Calculated properties

When Zr3CoGa3 in Cmcm is calculated with r²SCAN, the compression modulus is 125 GPa. We ran r²SCAN on Lu2H3 in P42/mcm and found that its compression modulus is 85 GPa. When NaGeSbTe3 in P3m1 is calculated with r²SCAN, the compression modulus is 34 GPa. When Hf6CoBi2 in P-62m is calculated with r2SCAN+rVV10, the compression modulus is 126 GPa. We ran r²SCAN on TaW15B16 in C2 and found that its compression modulus is 356 GPa. When VSe2I2 in C2/m is calculated with r2SCAN+rVV10, the compression modulus is 20 GPa. When TiSi2O6 in C2/c is calculated with r²SCAN, the compression modulus is 114 GPa. When Zr15N16 in P-1 is calculated with r2SCAN+rVV10, the compression modulus is 252 GPa.